DFT results

Calculations on dolomite-type BaSn(BO3)2 with r²SCAN yield a theoretical E_g (direct) of 4.83 eV. With HSE06+D3, we obtain for Sc2CO in R-3m, no. 166 a theoretical E_g (direct) of 0.93 eV, a mass per unit volume of 4.25 g/cm³ and a ΔE vs. competing phases of -63 meV per atom. Calculations on Tl2Mg2Te3 in P-3m1 with r2SCAN+rVV10 yield a theoretical E_g (direct) of 1.68 eV. With GGA-PBEsol, we obtain for NaLuO2 in C2/m, no. 12 a theoretical E_g (direct) of 3.70 eV. With HSE06, we obtain for ErScCl6 in R-3, no. 148 (remark: 4f levels left out) a theoretical E_g (direct) of 5.22 eV. With HSE06, we obtain for Cu2SiTe3 in Cc, no. 9 a theoretical E_g (direct) of 0.95 eV. Calculations on CsScH2As2O8 in P-1 with HSE06 yield a theoretical E_g (direct) of 6.12 eV. With HSE06, we obtain for Tl3TaSe4 in I-43m a theoretical E_g (direct) of 2.78 eV. With HSE06, we obtain for ordered MgSe0.5S0.5 in P4/mmm, no. 123 a theoretical E_g (direct) of 3.21 eV. In experiments on KCaF3 (Pnma), the band gap is 10.86 eV. Calculations on KCaF3 in Pnma with r²SCAN yield a theoretical E_g (direct) of 7.68 eV. With HSE06, we obtain for orthorhombic BiVO4 a theoretical E_g (direct) of 3.66 eV. Calculations on Th2N2Se in P-3m1, no. 164 with HSE06 yield a theoretical E_g (direct) of 2.47 eV.